Calculations on the Sr_{La}–Sr_{La} complex in rhombohedral AlLaO3 (ground-state configuration in each charge state) with DD-r²SCAN (remark: the pair may not be bound; not checked against measurements) yield an ε(0/-2) − Ev of 0.71 eV.

With r2SCAN meta-GGA, we obtain for C on O's site in MgO [Fm-3m] (net spin 0 μB at charge +4 and 1 μB at charge +3) (remark: it has rearranged away from the named sites; one charge is never the lowest (negative U); an unsure charge correction; this method missed its lab check) an ε(+4/+3) − Ev of 1.20 eV and an Ec − ε(+4/+3) of 4.49 eV.